Q: What does PBE give for Co$_3$Sm$_2$Zn$_9$ (space group Cmcm)?
A: The lattice parameter a is 12.58 angstrom, the lattice constant b is 7.751 angstrom and the c is 9.252 angstrom.

Task: estimate the GW (G0W0 from PBE) result for Ag$_2$Li$_7$N$_3$ (space group R$\bar{3}$m) (strained +5.4% in shear between [1$\bar{1}$00] and [0001]).
Answer: calculated E$_g$^dir 1.512 eV

Q: What does LDA give for MgCd2Se3 (space group I-4m2)?
A: The E$_{form}$ is -0.77 eV atom⁻¹.

Q: What does r2SCAN+rVV10 give for BiSSbTe$_2$ (space group R3m) (remark: without LO-TO splitting)?
A: The highest Γ-point phonon frequency is 205 1/cm.